DFT results

- HfTiSi(10-10) slab [P-62m, #189], film thickness 18.0 Å: PET-OMat-S (machine-learned potential) surface formation energy 2.15 J/m^2
- vanadium sesquisulfide (V2S3) [R-3c, #167], (11-20)-oriented surface, film thickness 11.2 Å: HSE06 (remark: doubtful: it includes the strain energy of another functional's geometry) surface formation energy -1.38 J/m^2
- Bi2SO6(0 0 1) slab [C2/c, #15], film thickness 7.8 Å: HISS (remark: doubtful: it includes the strain energy of another functional's geometry) surface formation energy 0.31 J/m^2
- UMn4P2 [P42/mnm], (001) surface, 5.4 Å film: PBEsol (remark: doubtful) surface formation energy 2.85 J/m^2
- TiTaWAl(1 1 0) slab [P4mm, #99], film thickness 9.2 Å: LDA (remark: doubtful: it includes the strain energy of another functional's geometry) surface formation energy 2.55 J/m^2
- Nb8Ge(1 1 0) slab [Fmmm, #69], film thickness 8.3 Å: r2SCAN+rVV10 surface formation energy 2.54 J/m^2
- Pt3Au [Pmmm], (110) surface, 9.1 Å film: WC (remark: doubtful: it includes the strain energy of another functional's geometry) surface formation energy 1.60 J/m^2
- Ti2Ta2Zn(1 0 0) slab [Fmmm, #69], film thickness 3.5 Å: PBEsol surface formation energy 2.24 J/m^2
- neodymium metaborate (NdB3O6) [C2/c, #15], (1 0 0)-oriented surface, film thickness 7.9 Å: MACE-MPA-0 (machine-learned potential) surface formation energy 1.14 J/m^2
- BaLaTe2 [R-3m], (10-10) surface, 8.0 Å film: PBEsol surface formation energy 0.82 J/m^2
- Cu2AlTeSe2 [Cmc21], (100) surface, 17.7 Å film: PBEsol surface formation energy 0.36 J/m^2
- Y2ZnAl(1 1 0) slab [P4/mmm, #123], film thickness 5.0 Å: r2SCAN+SOC (remark: doubtful: it includes the strain energy of another functional's geometry) surface formation energy 1.18 J/m^2